compound & symmetry & functional & result \\
\hline
YCoP & I4$_1$md & DFT-r2SCAN & bare Drude plasma energy 3.16 eV; minimum Drude plasma frequency over polarization directions 3.03 eV; lowest plasmon frequency 17.03 eV; −ε$_1$/ε$_2$ at 633 nm 0.45; percentage of solar radiation absorbed by an opaque slab 46 %; daylight transmission at 10 nm thickness 39 % \\
Eu2 F8 U1 & I4/mmm, tetragonal & r2SCAN+U & mean Eu Bader volume 17.1 Å3; mean U Bader volume 17.9 Å3; mean F Bader volume 15.7 Å3 \\